Simulation summary

According to PBE, the (11-20) face of trigonal PtSeTe (space group P3m1) (t_film = 5.9 Å) has a calculated band gap of 0.00 eV.

According to PBEsol, a (110) thin film of tantalum metal (thickness ≈ 14 Å, Ti substituted for the outermost Ta) has a mean NN distance of 2.745 Å, a thickness between the outermost atoms of 11.27 Å and a distance from a substituted site to the nearest host atom in the film of 2.697 Å.